Task: estimate the r2SCAN+rVV10 result for NpZn₂RbBr₈ in R3̄.
Answer: net magnetic moment μ 0.3 μ_B/atom

Task: estimate the r2SCAN+rVV10 result for C20H28MgNa2O26 in C2/m.
Answer: computed Eg (direct) 2.87 eV

Task: estimate the r2SCAN+rVV10 shifted to the HSE06 gap result for CdGaAlSe3S in P1.
Answer: long-wavelength refractive index 2.41, optical permittivity ε_opt 5.83, 589 nm refractive index 2.55, Δn (long-wavelength limit) 0.031, birefringence at 589 nm 0.033 and Abbe number 13

Q: What does r2SCAN give for Fe₂KAs₂ in I4/mmm?
A: The As-site Vzz is 3.95 ×10²¹ V/m², the EFG asymmetry (As) is 0.30, the magnitude of CQ(As) is 29.7 MHz and the highest nuclear quadrupole resonance frequency of arsenic is 15.1 MHz.